Calculated properties

CsTcO4 (Pnma) was studied in derived from HSE06, and from the study of self-trapping (r2SCAN, with the carrier's self-interaction removed), where its calculated band gap minus the self-trapped hole level depth equals 2.67 eV.

Within derived from HSE06, and from the study of self-trapping (r2SCAN, with the carrier's self-interaction removed), scheelite-type ErVO₄ (remark: 4f levels left out) is found to have a calculated band gap minus the self-trapped hole level depth of 3.21 eV.

Cl5 Cs3 I1 Sc1 (C2/c) was studied in derived from HSE06, and from the study of self-trapping (r2SCAN+rVV10, with the carrier's self-interaction removed), where its calculated band gap minus the self-trapped hole level depth equals 2.20 eV.

scheelite-type AgReO₄ was studied in derived from HSE06, and from the study of self-trapping (r2SCAN, with the carrier's self-interaction removed), where its calculated band gap minus the self-trapped hole level depth equals 2.81 eV.